First-principles data

When Ba(AsF6)F [P-1] (at 300 K) is calculated with r2SCAN, the 50% thermal conductivity accumulation frequency at 100 nm grain size is 54 1/cm and the 90% thermal conductivity accumulation frequency at 100 nm grain size is 379 1/cm. We ran r2SCAN+rVV10 on alpha-BeI2 (T = 600 K) and found that its 50% thermal conductivity accumulation frequency at 100 nm grain size is 59 1/cm and its 90% thermal conductivity accumulation frequency at 100 nm grain size is 400 1/cm. We ran r2SCAN+U on MnVO3-I (T = 600 K) and found that its 50% thermal conductivity accumulation frequency at 100 nm grain size is 98 1/cm and its 90% thermal conductivity accumulation frequency at 100 nm grain size is 315 1/cm. We ran r2SCAN on orthorhombic Cr3C2 (T = 300 K) and found that its 50% thermal conductivity accumulation frequency at 100 nm grain size is 154 1/cm and its 90% thermal conductivity accumulation frequency at 100 nm grain size is 272 1/cm. When Nb4Co5Bi5 [I-4] (at 300 K) is calculated with r2SCAN, the 50% thermal conductivity accumulation frequency at 100 nm grain size is 56 1/cm and the 90% thermal conductivity accumulation frequency at 100 nm grain size is 120 1/cm. We ran r2SCAN on CaWO4 [P2/c] (T = 600 K) and found that its 50% thermal conductivity accumulation frequency at 100 nm grain size is 81 1/cm and its 90% thermal conductivity accumulation frequency at 100 nm grain size is 655 1/cm. When SrPd3O6 [Cmmm] (T = 300 K) is calculated with r2SCAN, the 50% thermal conductivity accumulation frequency at 100 nm grain size is 123 1/cm and the 90% thermal conductivity accumulation frequency at 100 nm grain size is 286 1/cm. We ran r2SCAN on SrTb2O4 [Pnma] (at 600 K) and found that its 50% thermal conductivity accumulation frequency at 100 nm grain size is 68 1/cm and its 90% thermal conductivity accumulation frequency at 100 nm grain size is 165 1/cm.